When a Hf dopant on an Y site next to a Ge dopant on an Y site (Hf_Y–Ge_Y) in bixbyite yttrium sesquioxide (global-minimum configuration found for each charge state) is calculated with DD-r²SCAN (remark: its two charges lie on unlike sites or axes; not checked against measurements), the transition level above valence band (0/-1) is 5.45 eV, the pressure coefficient of the transition level's height above the valence band (0/-1) is 27 meV/GPa and the pressure coefficient of the transition level's depth below the conduction band (0/-1) is 2 meV/GPa. When a W dopant on a Zr site (W_Zr) in monoclinic zirconium(IV) oxide (charge +1, spin 1/2, about C1 symmetry, nucleus: Zr with 7 O at 2.04 to 2.27 Å, 3.33 Å from the atom with the most spin) is calculated with DD-PBE0 on HSE06 geometries (remark: hardly checked against measurements for such a metal; the isotropic part is numerically unsure by about 3 MHz; the isotropic part lacks core polarization), the isotropic ⁹¹Zr hyperfine coupling a is -5.48 MHz.